{"compound": "tetragonal CuAl2", "space_group": "I4/mcm, tetragonal", "system": "Pd randomly substituted for Cu, 2.9 per 100 lattice sites, or 9% of the Cu sites, atoms at rest, averaged over directions", "method": "r²SCAN + Kubo-Greenwood on PBEsol geometries", "remark": "the extrapolation to zero broadening is over 20% unsure; may be somewhat high, as the method gives the perfect crystal a resistivity too", "residual resistivity ρ_0 [μΩ·cm]": 4.1, "ratio of residual resistivity ρ_0 to defect content [μΩ cm per % of sites]": 1.4}
{"compound": "orthorhombic NiSi", "space_group": "Pnma, orthorhombic", "system": "Mo randomly substituted for Ni, 12.0 per 100 lattice sites, or 24% of the Ni sites, atoms at rest, averaged over directions", "method": "r²SCAN + Kubo-Greenwood on PBEsol geometries", "remark": "a cell changed shape, which a film might not allow", "residual resistivity ρ_0 [μΩ·cm]": 214, "ratio of residual resistivity ρ_0 to defect content [μΩ cm per % of sites]": 18}